compound  symmetry  functional  unscreened plasma energy of free electrons [eV]  least unscreened plasma energy over polarisations [eV]  lowest plasmon [eV]  sunlight absorbed by an opaque piece [%]  daylight through a 10 nm film [%]  width of hyperbolic range [eV]
hexagonal Sr5Ga5Si  P-6m2  r2SCAN  2.49  2.02  11.64  47  22  0.00